DFT results

crystal & space group & case & theory & result \\
\hline
SnSi3 & Cm & - & PET-OMat-S (machine-learned potential) & formation energy from the elements 0.18 eV atom⁻¹ \\
monoclinic Hf3NbAl8 intermetallic & Cm & Si-for-Al substitution (Si_Al) (site 2 of 4), 1/24 substitution & DFT-r2SCAN & mean density of states in a window of roughly ±0.4 eV centred on E_F 0.417 states/eV per atom \\
MgZn3O4 & C2/m & - & DFT-PBEsol & average volume per atom 12.4 Å^3/atom \\
Cu3Au-type NbIr3 & - & Ta-for-Ir substitution (Ta_Ir), 1/24 substitution & DFT-PBEsol & substitution energy 0.65 eV \\